Calculated properties

r2SCAN+rVV10 run on orthorhombic IrGe(011)/rock-salt LiI(111), lattice match 2 finished: shortest distance across = 2.58 Å, interface dipole = 0.820 eV
r2SCAN+rVV10 run on B2 TiRe(110)/orthorhombic Cu3Sn(021) finished: work of separation = 3.38 J/m², shortest distance across = 2.54 Å, contact potential = 0.271 eV
r2SCAN+rVV10 run on hexagonal TiSe(10-10)/tetragonal AlGaAs2(100) [zincblende (110)] (remark: this method failed a lab check: work of separation) finished: work of separation = 0.679 J/m²
r2SCAN+rVV10 run on cubic NiAl(111)/cubic K2Pt(111) (remark: this method failed a lab check: work of separation) finished: work of separation = 1.80 J/m²
r²SCAN run on Y2Zn2Te (P-6m2) finished: shear modulus = 37 GPa, Young's modulus = 95 GPa
r2SCAN+rVV10 run on V5Se8 (C2/m) finished: magnetic moment = 0.69 μB/atom
r²SCAN run on InZr3N2 (P63/mmc) finished: volume = 15.6 Å³/atom
r2SCAN+rVV10 with HSE06 band edges run on cubic CaO(100) on orthorhombic CaBr2(100) finished: valence offset (film less substrate) = 3.45 eV, conduction offset (film less substrate) = 2.88 eV
r2SCAN+rVV10 with HSE06 band edges run on Fm-3m Rb2S(111) on Pn-3m Cu2O(111) finished: valence offset (film less substrate) = 0.454 eV, conduction offset (film less substrate) = 1.46 eV
r2SCAN+rVV10 run on TiO2(100) (P42/mnm)/orthorhombic Ca2Si(100) finished: work of separation = 1.26 J/m², shortest distance across = 2.26 Å, interface dipole = 2.86 eV
r2SCAN+rVV10 run on tetragonal ScVO4(100)/orthorhombic CaSO4(100) finished: work of separation = 1.15 J/m², shortest distance across = 2.28 Å, interface dipole = 0.470 eV
r2SCAN+rVV10 run on tetragonal Mo5Si3(110)/trigonal Te(10-10) finished: shortest distance across = 2.64 Å, interface dipole = 0.0376 eV